When the reaction Al(EtCp)Cl2* → Al(EtCp)Cl* + Cl* on Al-terminated Ni2Al3(10-11) is calculated with harmonic transition-state theory on optB88-vdW//rev-vdW-DF2 (remark: the same calculation in rev-vdW-DF2 missed its lab check on barriers), the log10 of the rate constant of the forward reaction in s⁻¹ at 200 °C is 9.3, the log10 of the rate constant of the forward reaction in s⁻¹ at 300 °C is 9.7, the log10 of the rate constant of the forward reaction in s⁻¹ at 400 °C is 10.0, the 300 °C reverse rate constant per site at unit coverages, log10(k/s⁻¹) is 9.5 and the log10 of the fraction of gas-phase collisions with the surface that lead to reaction at 300 °C is 0.0.

We ran harmonic transition-state theory on rev-vdW-DF2 on HCOOH(ads) → CHOH(ads) + O(ads) on Ru(0001) with 0.6 nm⁻² of preadsorbed para-cymene (1.59 nm² cell, cymene: p-cymene) (remark: this method missed its lab check on clean surfaces' barriers) and found that its log10 of the rate constant of the forward reaction in s⁻¹ at 200 °C is 7.0, its log10 of the rate constant of the forward reaction in s⁻¹ at 300 °C is 7.9 and its log10 of the rate constant of the forward reaction in s⁻¹ at 400 °C is 8.5.